DFT results

Compound	Case	Functional	Outward z-displacement of F at time 7.97 fs [Å]	Outward z-displacement of F at time 17.63 fs [Å]	Outward z-displacement of F at time 28.24 fs [Å]	Outward z-displacement of F at time 45.9 fs [Å]	Outward z-displacement of F at time 72.05 fs [Å]
initially clean Mo(100) surface with F at a coverage of 15.2 × 10¹⁴ cm⁻²	recoil ejection of F from the surface, PKA: outermost F with 2 F–Mo bonds to the surface, E_PKA = 4.841 eV, direction: outward normal, cell: 0.79 nm², temperature: 0 K, one trajectory	r²SCAN molecular dynamics	0.54	1.06	1.50	2.01	2.55